Calculated properties

* Hf₅ZrGa₂N₂ [Amm2], cell parameters taken from ZrV₅Ga₂N₂: DFT-PBEsol density of states within about 0.2 eV of the Fermi level 0.521 states/eV per atom
* ZrTiN2 [P-6m2]: DFT-HSE06 density of states within about 0.2 eV of the Fermi level 0.231 states/eV per atom, mean Fermi velocity 5.882 10⁵ m/s
* Ti₄AlN₂S [P6̄m2], cell parameters taken from Ti₄AlC₂S: DFT-HSE06 density of states within about 0.2 eV of the Fermi level 0.417 states/eV per atom
* LaO₂ [P1̄]: mTASK density of states within about 0.2 eV of the Fermi level 0.751 states/eV per atom
* MgScTiCSn [Pmmm], +2.25% strain applied along the [010] axis: DFT-PBEsol density of states within about 0.2 eV of the Fermi level 0.600 states/eV per atom, energy relative to the unstrained cell 4.596 meV/atom, uniaxial stress, positive in tension 3.802 GPa
* AgZr [P3̄m1]: DFT-r2SCAN density of states within about 0.2 eV of the Fermi level 0.770 states/eV per atom, Drude plasma energy (mean over directions) 4.003 eV, Drude plasma energy (in the basal plane) 4.288 eV, Drude plasma energy (along c) 3.361 eV, resistivity times mean free path, ρλ (mean over directions) 15.40 10⁻¹⁶ Ω m², resistivity times mean free path, ρλ (in the basal plane) 12.86 10⁻¹⁶ Ω m²
* SrLaCo [Cmcm]: HSEsol density of states within about 0.2 eV of the Fermi level 0.596 states/eV per atom
* BaInAlGe2 [P3m1]: WC density of states within about 0.2 eV of the Fermi level 0.149 states/eV per atom
* FeCu4In [F-43m]: GAM (remark: not the ground state) density of states within about 0.2 eV of the Fermi level 1.125 states/eV per atom, spin polarisation near the Fermi level -61.51 %, largest spin moment on one atom 3.236 μB
* Zr₂SSe₂Te [P3m1], cell parameters taken from Ge₂SSe₂Te: rev-vdW-DF2 density of states within about 0.2 eV of the Fermi level 0.308 states/eV per atom
* B19 VPt: MS-B86bl density of states within about 0.2 eV of the Fermi level 0.920 states/eV per atom, mean Fermi velocity 3.412 10⁵ m/s
* RbMoSeO₆ [P312]: PBEsol+U (remark: doubtful: a missing or small moment may come from starting with too little spin, or none) density of states within about 0.2 eV of the Fermi level 0.203 states/eV per atom